Crystal & Space group & System & Functional & Ionization potential [eV] & experiment \\
\hline
GaSbP6 & R3m & (11-20) surface, 7.3 Å film & PBEsol & 5.0 & - \\
tetragonal silver indium diselenide & - & (110) facet, thickness t = 6.6 Å & PBE & 5.7 & - \\
delafossite CuLaO$_{2}$ & R-3m & (11-20) facet, thickness t = 9.6 Å & PBEsol & 3.4 & - \\
Cd2Zn3S3Se2 & R3m & (11-20) surface, 6.0 Å film & PBEsol & 6.0 & - \\
ferroelectric orthorhombic hafnium dioxide & - & (100) facet, thickness t = 7.8 Å & PBE & 7.4 & - \\
rhombohedral BiSbSe$_{2}$Te & R3m & ultrathin sheet, 1L & RPBE+D3 & 5.6 & - \\
alpha-stannous oxide & - & ultrathin sheet, 1L & r2SCAN+rVV10 & 5.8 & SnO (P4/nmm): ionisation energy = 4.65 eV (film, p-type, measured in air, photoelectron spectroscopy in air) \\
orthorhombic distrontium cuprate (Sr$_{2}$CuO$_{3}$) & Immm & (010) facet, thickness t = 7.8 Å & PBE & 3.6 & - \\